AgTlTe (Pnma), (010) facet, 7.3 Å thick film
functional: r2SCAN
computed direct gap Eg,dir: 0.972 eV

RuB2-type osmium diboride, (100) facet, 4.3 Å thick film
functional: PBE
vacuum work function: 5.04 eV

rock-salt scandium nitride, (001) facet, 11.3 Å thick film
functional: PBEsol
remark: doubtful: it includes the strain energy of another functional's geometry
surface energy: 1.38 J m⁻²

Ti2ZnSi (Pmmm), (110) facet, 8.9 Å thick film
functional: PET-MAD-S 1.6 (machine-learned potential)
surface energy: 1.84 J m⁻²